Computed values

tetragonal ordered Zr0.5Hf0.5O2 (P4/mmm, no. 123), on the lattice of ZrTiO4 / DFT (LDA) (remark: doubtful) / harmonic average of the effective mass of holes over crystal directions 0.691 m0